First-principles data

HLE16 predicts that orthorhombic Ca2Y2AgAuTe6 (Amm2, orthorhombic) (biaxially strained by +1% in the (001) plane) has a calculated smallest direct gap of 1.392 eV.

PET-OMat-S (machine-learned potential) predicts that tetragonal Ta2Ge3 (I4/mmm, tetragonal) has an elastic constant C44 of 58.42 GPa, a Poisson's ratio (Hill average) of 0.302, a longitudinal speed of sound in a polycrystal of 4.469 km/s, a transverse speed of sound in a polycrystal of 2.379 km/s and an elastic Debye temperature of 309.3 K.

DFT-r2SCAN predicts that orthorhombic LiTlBr2 (Cmcm, orthorhombic) (remark: without LO-TO splitting) has a highest zone-center phonon of 341 cm-1.

PET-OMat-S (machine-learned potential) gives monoclinic SrHfV2O8 (C2/m, monoclinic) (+0.75% [001] uniaxial strain) an energy relative to the unstrained cell of 0.203 meV/atom and a uniaxial stress, positive in tension of 0.534 GPa.

DFT-r2SCAN gives orthorhombic CaLaNi2Si4 (Amm2, orthorhombic) a lattice constant a of 4.010 Å, a lattice constant b of 4.158 Å, a lattice constant c of 16.69 Å, a density of 4.880 g/cm³, a mean distance to the nearest neighbour of 2.513 Å and a shortest distance from Si to its first shell of neighbours of 2.288 Å.

PET-OMat-S (machine-learned potential) gives SrHfCoAs2 (I-4m2) a volume of 21.7 Å³/atom.

DFT-r2SCAN gives tetragonal La2Sc2Ge2N (I4/mmm, tetragonal) a density of states within about 0.2 eV of the Fermi level of 0.823 states/eV per atom.

DFT-PBEsol predicts that tetragonal CuZr2Sb3 (P-4m2, tetragonal) has a lowest optical phonon at the zone centre (negative if imaginary) of 69.15 cm⁻¹.

DFT-PBEsol predicts that triclinic Al4S2Te3Se (P1, triclinic) has a formation energy of -0.65 eV/atom.

DFT-HSE06 gives orthorhombic Sr2IrGe (Amm2, orthorhombic) (remark: doubtful: it includes the strain energy of another functional's geometry) a formation energy of -0.47 eV/atom.

DFT-PBEsol gives rhombohedral LuIn3GaN5 (R3m, rhombohedral) an elastic constant C33 of 259.5 GPa, an elastic constant C44 of 35.97 GPa, a Poisson's ratio (Hill average) of 0.340, a longitudinal speed of sound in a polycrystal of 5.278 km/s, a transverse speed of sound in a polycrystal of 2.596 km/s and an elastic Debye temperature of 353.2 K.

DFT-r2SCAN predicts that Sc2TiGeN (P4/mmm) has a volume of 15.5 Å³/atom.